At the ωB97X-D3(BJ) level, the product complex of the gas-phase reaction Mo(N(CH3)2)4 + cyclo[NHSiH2NHSiH2] → Mo(cyclo[NSiH2NHSiH2])(N(CH3)2)3 + HN(CH3)2 (singlet; second reactant: a molecular model of a silazane ring of two Si; surface modeled: silicon nitride) shows a N-Si distance (additional bond between the two reactants) of 2.24 Å, a N-Si Mayer bond order (additional bond between the two reactants) of 0.37 and a total Hirshfeld charge on the first reactant's atoms of 0.35 e.